DFT results

PBEsol ΔSCF on r²SCAN geometries gives the Mg$_{Si}$–P$_{C}$ pair in 4H-carborundum (4H polytype, charge -1, on the C site with 4 Si at 1.89 Å and the Si site with 4 C at 1.88 to 1.89 Å, atom: P with 3 Si at 2.12 to 2.13 Å and 1 Mg at 2.32 Å, part of the defect) (remark: such values missed their lab check, which had only other elements) a P 2p XPS chemical shift vs. P on the Si site (q = +1) of -4.30 eV. HSE06 ΔSCF on r²SCAN geometries gives the Hf$_{Ga}$ defect in GaP (gallium monophosphide) (charge +1, atom: P with 3 Ga at 2.39 Å and 1 Hf at 2.49 Å, 2.5 Å from the defect) (remark: such values missed their lab check, which had only other elements; one k-point can split like atoms by about 0.3 eV) a P 2p core-level binding energy shift from the defect-free crystal of 0.18 eV. HSE06 ΔSCF on r²SCAN geometries gives the Li$_{In}$ defect in InP (indium monophosphide) (charge -2, atom: P with 1 Li at 2.43 Å and 3 In at 2.52 Å, 2.4 Å from the defect) (remark: such values missed their lab check, which had only other elements; one k-point can split like atoms by about 0.3 eV) a P 2p core-level binding energy shift from the defect-free crystal of -1.05 eV. HSE06 ΔSCF on r²SCAN geometries gives the P$_{Si}$–H$_{i}$ pair in zircon-type hafnium(IV) silicate (charge 0, atom: P with 1 H at 1.39 Å and 4 O at 1.61 to 1.67 Å, part of the defect) (remark: such values missed their lab check, which had only other elements) a P 2p XPS chemical shift vs. P on the Si site (q = +1) of -1.47 eV.